First-principles data

α-quartz SiO2 (space group P3221), (Mg_Si + P_Si) complex, charge 0, spin 1/2, about C1 symmetry, nucleus: Si with 4 O at 1.60 to 1.65 Å, 1.65 Å from the atom with the most spin by HSE06 (remark: HSE06, which gave the structure, may spread the hole too far; the isotropic part lacks core polarization) -> ²⁹Si A-tensor principal component of least magnitude 32.1 MHz, median-magnitude eigenvalue of A(²⁹Si) 34.9 MHz, silicon-29 hyperfine interaction along the principal axis of strongest coupling 35.3 MHz
monoclinic HfO2 (space group P21/c), Mo on Hf's site, net spin 2 μB at charge 0 and 3 μB at charge -1 by HSE06 (remark: such values missed their lab check) -> relaxation energy in charge state 0, from the equilibrium geometry of charge state -1 1.32 eV, electron–phonon coupling strength (Huang–Rhys factor) in charge state 0, from the geometry of charge state -1 31, effective phonon energy at charge 0, 0/-1 configuration coordinate 37 meV, relaxation energy in charge state -1, from the equilibrium geometry of charge state 0 1.43 eV, electron–phonon coupling strength (Huang–Rhys factor) in charge state -1, from the geometry of charge state 0 41, effective phonon energy at charge -1, 0/-1 configuration coordinate 30 meV
electron ionization of gaseous (CF3CO)2O with neutral loss of CF3C(O)OCO to leave CF3⁺ and 2 free electrons, parent molecule: trifluoroacetic anhydride by B2GP-PLYP-D3(BJ)//ωB97X-D3(BJ) (remark: this method's mean absolute error is over its lab check's limit) -> Eth (thermochemical, 0 K) 12.72 eV
amorphous InGaZnO4 of low density (5.53 g/cm³), O atom (bonded to 2 In, 1 Ga and 1 Zn at 1.86 to 2.40 Å), defect-free, quenched sample 4 by LAK on r²SCAN geometries (remark: such values missed their lab check; a learned potential made the glass; the sign means little, as η is near 1) -> oxygen-17 quadrupolar coupling C_Q -1.62 MHz
gas-phase EI fragmentation pathway WH2F2 + e⁻ → WH2F + F⁺ + 2e⁻ by ωB97M-V//ωB97X-D3(BJ) (remark: not checked against measurements; a ground state's spin is unsure) -> Eth (thermochemical, 0 K) 23.26 eV
Ir3Y2Ge5 (space group Ibam), r2SCAN-relaxed structure, c < a < b by r²SCAN+SOC -> Sharvin conductance per unit area through the (001) plane 0.193 ×10¹⁵ S/m², Sharvin conductance per unit area through the (100) plane 0.199 ×10¹⁵ S/m², Sharvin conductance per unit area through the (010) plane 0.192 ×10¹⁵ S/m², Sharvin conductance per unit area through the (110) plane 0.208 ×10¹⁵ S/m², Sharvin conductance per unit area through the (101) plane 0.196 ×10¹⁵ S/m², Sharvin conductance per unit area through the (011) plane 0.198 ×10¹⁵ S/m²
short-circuited Ru(0001)/Hf0.5Zr0.5O2(111)/Ru(0001) capacitor with a polar Pca2_1 film, 6 cation planes thick, ordered alloy, hcp Ru strained to fit the film, abrupt single-domain model, polarization counted from cubic fluorite, with 1/2 O removed and 1/2 F added for each outermost cation at its top interface, at the top electrode by LDA on r²SCAN+rVV10 geometries (remark: the same calculation in r2SCAN+rVV10 missed its lab check; includes any change in the interface's bonding) -> change in electron barrier height on polarisation reversal (pointing away from the electrode minus towards it) -0.26 eV
amorphous In2O3, O atom (bonded to 4 In; 2.77 Å from the defect) at interstitial H (charge +1; as a hydroxyl; nearest metals In at 2.6 Å, In at 2.7 Å, In at 2.8 Å, In at 2.9 Å and In at 3.1 Å) by LAK on r²SCAN geometries (remark: such values missed their lab check; a learned potential made the glass) -> oxygen-17 quadrupolar coupling C_Q 1.55 MHz
dissociation of gaseous SrS into Sr and S atoms by B2GP-PLYP-D3(BJ)//ωB97X-D3(BJ) (remark: not checked against measurements) -> D_0 3.50 eV
Ga dangling-bond centre with two As and one O neighbours near the interface of Al2O3 and cation-terminated In0.5Ga0.5As(001), 0.3 Å deep in In0.5Ga0.5As, measured from interface 2, its cation-terminated (001) bottom face adjoining Al2O3 by HSE06 (remark: one site in one model; one charge is only metastable; this method failed its lab check on Si and SiC) -> vertical transition level relative to the valence band maximum of In0.5Ga0.5As, q = 0 → +1 0.56 eV, relaxation energy after the vertical transition from charge 0 to +1 0.61 eV, total mass-weighted displacement, +1/0 5.7 amu^½ Å
bare W(110) slab, reaction MoOCl4 → MoOCl3* + Cl* at a full inhibitor layer of butanethiol (bound by BuSH → C4H9* + S* + ½ H2; 2.7 per nm²), less one molecule per cell,, supercell area 1.48 nm², p_gas = 10 Pa by transition-state theory on rev-vdW-DF2//r²SCAN+rVV10 (remark: not checked against measurements; other bonds change too; the product can fall back, so it assumes a further step that takes 1 s; with estimated vibrations) -> log10(net TOF / s⁻¹) at 250 °C, without competing reactions 4.1, log10(net TOF / s⁻¹) at 400 °C, without competing reactions 3.7, log10(net TOF / s⁻¹) at 550 °C, without competing reactions 3.2
zinc-blende AlAs (space group F-43m), Ta on Al's site by G0W0 from r²SCAN + r²SCAN relaxation energies (remark: spin-orbit coupling matters here, and is left out; less sure for a partly filled d or f shell; not converged with the cell's size; not checked against measurements) -> (2+/+) charge transition level above the VBM 0.72 eV
gas-phase dissociation GaMe2(NEt2)⁻ → GaMe2 + NEt2⁻ by ωB97M-V//ωB97X-D3(BJ) (remark: not checked against measurements; the ion is at best metastable) -> reaction energy for dissociation at 0 K 2.45 eV
otherwise H-covered diamond(001)-2×1, reaction Cl* + H* → HCl(g) (recombinative desorption) at the two atoms of one dimer (C-Cl and C-H), 1.01 nm² simulation cell by r²SCAN+rVV10 (remark: not checked against measurements) -> reaction energy with products at infinite separation 3.23 eV
amorphous indium zinc oxide with an atomic In:Zn ratio of 1:3, Zn atom (bonded to 4 O; 2.54 Å from the defect) at interstitial H (charge -1; as a hydroxyl; nearest metals Zn at 2.3 Å, Zn at 2.4 Å, Zn at 2.5 Å, Zn at 2.7 Å and Zn at 2.9 Å) by r2SCAN (remark: such values missed their lab check; a learned potential made the glass; it may ionize in a larger cell; metals trap two of the electrons, and in HSE06 such forms are almost never as stable as charge +1; includes a lasting rearrangement of the glass) -> C_Q(⁶⁷Zn) -19.9 MHz, EFG asymmetry parameter η 0.76
single carbon atom on the (110) face of molybdenum by RPBE (remark: the same calculation in r2SCAN+rVV10 missed its lab check on barriers) -> minimum activation energy for surface diffusion by hopping 1.007 eV
hydroxylated bixbyite Y2O3(111) (3.1 bridging OH per nm²) with adsorbed C2H6, molecular adsorption, coverage 0.52 nm⁻² by rev-vdW-DF2//r²SCAN+rVV10 (remark: not checked against measurements) -> adsorption energy, negative when adsorption is favourable -0.32 eV
amorphous Ta2O5 with 4.7 OH per nm², reaction O-H* + MoOCl4 → O-MoOCl3* + HCl, 1.27 nm² cell, gas at 10 Pa by transition-state theory on optB88-vdW//r²SCAN+rVV10 (remark: r2SCAN+rVV10 missed its lab check on sticking probabilities; a lower path may exist; a proton moves first, over the path's highest saddle; includes a surface proton's move; one patch of a glass that a learned potential made; other bonds change too; the slab has a lower form) -> log10(net TOF / s⁻¹) at 150 °C, without competing reactions 4.2, log10(net TOF / s⁻¹) at 250 °C, without competing reactions 4.2, log10(net TOF / s⁻¹) at 350 °C, without competing reactions 4.1, log10(net TOF / s⁻¹) at 450 °C, without competing reactions 4.1
Si-I, (Al_Si + B_Si) complex, charge -1, spin 1/2, about C3v symmetry, nucleus: Si with 4 Si at 2.36 to 2.40 Å, 3.61 Å from the atom with the most spin, mean of 3 alike by HSE06 (remark: probably depends on the cell's size; the isotropic part lacks core polarization) -> ²⁹Si A-tensor principal component of least magnitude -14.7 MHz, median-magnitude eigenvalue of A(²⁹Si) -15.1 MHz, silicon-29 hyperfine interaction along the principal axis of strongest coupling -35.5 MHz
reaction IrH(PF3)4(g) + 5/2 (CH3)2NNH2(g) → Ir(s) + 2 HN(CH3)2(g) + 4 PF3(g) + HCN(g) + 2 NH3(g) by rev-vdW-DF2 (remark: this method missed its lab check, putting depositions too far uphill) -> ZPE-uncorrected reaction energy (electronic energies only) 0.51 eV, Gibbs free energy change at 200 °C for gaseous reactants and products each at 1 bar -4.06 eV, Gibbs free energy change at 300 °C for gaseous reactants and products each at 1 bar -4.93 eV, Gibbs free energy change at 400 °C for gaseous reactants and products each at 1 bar -5.80 eV
fcc Cu Σ13 (431)[-111] symmetric tilt GB with C at the boundary, 1.02 at/nm² of solute by PBEsol (remark: the same calculation in r2SCAN missed its lab check) -> E_seg at the most stable site (reference: most stable site in bulk Cu, negative = bound) -0.87 eV
hydroxylated anatase TiO2(001) slab with 4.7 terminally bound OH per nm² of surface, surface Ti atom (bonded to 5 O, and to O of the adsorbate; 1.5 Å below the adsorbate-free surface's top heavy atom) beside the adsorbed product of the step O-H* + MoO2Cl2 → O-MoO2Cl* + HCl, adsorbate coverage of 0.78 per nm² by r²SCAN ΔSCF on r²SCAN+rVV10 geometries (remark: its lab check passed, but had no case like this; the real surface's full reconstruction is left out; its calibration, in a metal, may not carry over; the product may have lower forms; less sure for a transition metal in a compound) -> Ti 2p3/2 binding energy (referenced to the vacuum level of the adsorbate-free surface, calibrated to one measured line) 463.36 eV
gaseous Ta(NtBu)F2, name: (tert-butylimido)difluorotantalum by ωB97M-V//ωB97X-D3(BJ) (remark: not checked against measurements) -> vertical IE 8.35 eV, adiabatic ionisation energy 7.89 eV, vertical electron affinity (VEA) 1.41 eV, electron affinity E(optimized neutral) − E(optimized anion) 1.46 eV, vertical detachment energy (VDE) of the anion 1.53 eV
InF3 (01-12), reaction InCl2* + F* + HCl(g) → InCl3* + HF(g) at a top In atom (originally bonded to 6 F), in-plane supercell area: 1.17 nm2 by r²SCAN+rVV10 (remark: not checked against measurements; a state may be metastable) -> ligand uptake energy (negative = exothermic) 0.10 eV